DFT results

Q: What does r²SCAN give for LaCd2Si2 (lanthanum cadmium silicide) (space group I4/mmm)?
A: The formation energy is -0.3 eV per atom.

Task: estimate the r²SCAN result for the W-Rh-Pt compound WRhPt (space group Pnma).
Answer: volume 15 Å³ per atom

Q: What does GGA-PBEsol give for delta-aluminum oxyhydroxide (space group Pmn21)?
A: The magnetic moment is 0.0 μB per atom.

Q: What does r²SCAN give for Na5CaRh2Ge2 (space group P4mm)?
A: The computed band gap is 0.0 eV.

Task: estimate the r²SCAN result for Nd14O39S12Ti15 (space group Cmm2).
Answer: volume 15 Å³ per atom

Task: estimate the r2SCAN+rVV10, from the Fermi surface result for Ba3F4Sb (space group P4/mmm).
Answer: mean plasma frequency 2.93 eV

Q: What does HSE give for LiI3·2H2O (space group P1)?
A: The computed least direct gap is 2.67 eV.

Q: What does r²SCAN give for ThAuSi (thorium gold silicide) (space group P-6m2)?
A: The phonon-limited resistivity at 300 K along the best direction in r2SCAN is 110.65 μΩ cm, the ratio of the highest to the lowest resistivity by direction in r2SCAN is 1, the phonon-limited resistivity at 77 K by Ziman's formula in r2SCAN is 24.17 μΩ cm, the rise of the phonon-limited resistivity with temperature at 300 K in r2SCAN is 0.34 % per K, the Drude lifetime of the electrons at 300 K in r2SCAN is 3.6 fs and the plasma energy in r2SCAN is 3.50 eV.

Q: What does r²SCAN give for ClOTh (space group P4/nmm) (remark: the magnetic order is undecided)?
A: The magnetic moment is 0.1 μB per atom.

Q: What does r²SCAN give for AuScS2 (space group R-3m)?
A: The static dielectric constant is 12.

Q: What does PBE, from the optical spectrum give for the Ca-Y-Au compound CaYAu2 (space group Fm-3m) (wavelength: 633, thickness: 10)?
A: The plasma energy of the free electrons is 5.85 eV.

Task: estimate the r²SCAN result for beta-lithium stannate.
Answer: computed band gap 4.1 eV